We ran r2SCAN on a neutral Li interstitial in Sn<sub>3</sub>Br<sub>2</sub>I<sub>4</sub> in No. 164 (36 atoms per supercell) (remark: doubtful) and found that its net spin magnetization integrated over the cell is 0.333 Bohr magnetons and its maximum spin magnetic moment on a single atom is 0.058 Bohr magnetons.

We ran AM05 on a neutral F interstitial in Al<sub>4</sub>N<sub>3</sub>P in No. 6 (32 atoms per supercell) (remark: doubtful) and found that its net spin magnetization integrated over the cell is 0.027 Bohr magnetons and its maximum spin magnetic moment on a single atom is 0.003 Bohr magnetons.

When C at the N position (next to 2 Al, 1 Ga and 1 In) in Al$_3$GaInN$_5$ in No. 8 (1-in-15 replacement) is calculated with r2SCAN, the net spin magnetization integrated over the cell is 1 Bohr magnetons and the maximum spin magnetic moment on a single atom is 0.389 Bohr magnetons.

When a neutral Cr interstitial in AgTl<sub>2</sub>CrCl<sub>6</sub> in No. 12 (30 atoms per supercell) is calculated with r2SCAN+rVV10, the net spin magnetization integrated over the cell is 15 Bohr magnetons and the maximum spin magnetic moment on a single atom is 3.459 Bohr magnetons.

We ran PBEsol on Au replacing Mg (site 2 of 3) in Mg<sub>3</sub>MoO<sub>6</sub> in No. 146 (8.33% Au substitution) and found that its net spin magnetization integrated over the cell is 1 Bohr magnetons and its maximum spin magnetic moment on a single atom is 0.402 Bohr magnetons.

We ran PBEsol on O replacing F (site 1 of 3) in CuSiF<sub>6</sub> in No. 2 (16.7% O substitution) and found that its net spin magnetization integrated over the cell is 2 Bohr magnetons and its maximum spin magnetic moment on a single atom is 0.823 Bohr magnetons.

We ran r2SCAN on a neutral vacant In site (site 6 of 6) in In<sub>6</sub>Al<sub>2</sub>P<sub>5</sub>Sb<sub>3</sub> in No. 6 (32 atoms per supercell) (remark: doubtful: the moment doesn't fit the electron count, so bands are partly filled on this k-mesh) and found that its net spin magnetization integrated over the cell is 1.222 Bohr magnetons and its maximum spin magnetic moment on a single atom is 0.336 Bohr magnetons.

When P replacing O in karelianite (V<sub>2</sub>O<sub>3</sub>) (substituted fraction x = 1/24) is calculated with HSE06, the net spin magnetization integrated over the cell is 31 Bohr magnetons and the maximum spin magnetic moment on a single atom is 1.679 Bohr magnetons.